## cadmium metastannate (P21/m)
LDA results
remark: doubtful: it includes the strain energy of another functional's geometry
energy of formation: -1.62 eV per atom

## magnesium tantalum niobium oxide (Mg8Ta3NbO18) (P3)
MACE-MPA-0 (machine-learned potential) results
energy of formation: -2.96 eV per atom

## MnFeAl2 (Cmcm)
r²SCAN results
remark: doubtful: it includes the strain energy of another functional's geometry
energy of formation: -0.21 eV per atom

## hafnium tantalum silicide (HfTaSi) (P4/nmm)
r²SCAN results
energy of formation: -0.70 eV per atom